Calculations on zinc oxide (ZnO) (+1.6% equibiaxial strain in (11-20)) with DD-r²SCANH yield a calculated lowest direct band-gap energy E_dir of 2.601 eV. In experiments on unstrained ZnO (wurtzite, P63mc), the band gap is 3.4 eV (300 K).